Computed values

We ran r2SCAN on LaPtGe [I4_1md] and found that its D(E_F) with spin-orbit interaction is 0.55 per eV per atom.
When Rb4IO6 [R-3c] is calculated with r2SCAN, the D(E_F) with spin-orbit interaction is 0.59 per eV per atom.
When Pd5In2Sn [I4/mmm] is calculated with r2SCAN, the D(E_F) with spin-orbit interaction is 0.39 per eV per atom.
When Mg4Rh5Ir [P4/mmm] is calculated with r2SCAN, the D(E_F) with spin-orbit interaction is 0.61 per eV per atom and the E_coh (SOC) is 4.26 eV per atom.
We ran r2SCAN on In5Sn2 [C2/m] and found that its D(E_F) with spin-orbit interaction is 0.40 per eV per atom.
When LiPu4O12 [C2/m] is calculated with r2SCAN, the D(E_F) with spin-orbit interaction is 0.16 per eV per atom.
When TiTaB4 [Immm] is calculated with r2SCAN, the D(E_F) with spin-orbit interaction is 0.23 per eV per atom and the E_coh (SOC) is 7.09 eV per atom.
We ran r2SCAN on LaIrSn2 [Cmcm] and found that its D(E_F) with spin-orbit interaction is 0.33 per eV per atom.
When ScMg4Pt15 [P4/mmm] is calculated with r2SCAN, the D(E_F) with spin-orbit interaction is 0.89 per eV per atom and the E_coh (SOC) is 5.10 eV per atom.
We ran r2SCAN+rVV10 on NaAuScTe3 [Cmcm] and found that its D(E_F) with spin-orbit interaction is 0.34 per eV per atom.
When SrAuSn2 [Cmcm] is calculated with r2SCAN, the D(E_F) with spin-orbit interaction is 0.32 per eV per atom.
We ran r2SCAN on Mg2Au4InSn [R-3m] and found that its D(E_F) with spin-orbit interaction is 0.27 per eV per atom.
When Hf2GeSb [P6_3/mmc] is calculated with r2SCAN, the D(E_F) with spin-orbit interaction is 0.53 per eV per atom.
When CaBiAuSe3 [P2_1/m] is calculated with r2SCAN+rVV10, the D(E_F) with spin-orbit interaction is 0.06 per eV per atom.
When Ag6ZnSn [Amm2] is calculated with r2SCAN, the D(E_F) with spin-orbit interaction is 0.28 per eV per atom.
When ScAuZn [Immm] is calculated with r2SCAN, the D(E_F) with spin-orbit interaction is 0.42 per eV per atom.
We ran r2SCAN on Ta7Nb2Rh2 [P-1] and found that its D(E_F) with spin-orbit interaction is 0.75 per eV per atom and its E_coh (SOC) is 7.09 eV per atom.
When Hf8C3N2 [C2/m] is calculated with r2SCAN, the D(E_F) with spin-orbit interaction is 0.38 per eV per atom and the E_coh (SOC) is 7.35 eV per atom.
When IrSi64 [P-43m] is calculated with r2SCAN, the D(E_F) with spin-orbit interaction is 0.13 per eV per atom and the E_coh (SOC) is 4.64 eV per atom.
When Pt3Zn [I4/mmm] is calculated with r2SCAN, the D(E_F) with spin-orbit interaction is 0.69 per eV per atom and the E_coh (SOC) is 4.57 eV per atom.
When Y5Pd2Te2 [Cmce] is calculated with r2SCAN+rVV10, the D(E_F) with spin-orbit interaction is 0.84 per eV per atom.
We ran r2SCAN on MoPt2Ag [P4/mmm] and found that its D(E_F) with spin-orbit interaction is 0.56 per eV per atom.
When LuPt2Si2 [I4/mmm] is calculated with r2SCAN, the D(E_F) with spin-orbit interaction is 0.49 per eV per atom and the E_coh (SOC) is 5.75 eV per atom.
We ran r2SCAN on HfIr3Ga2 [P4/mmm] and found that its D(E_F) with spin-orbit interaction is 0.23 per eV per atom.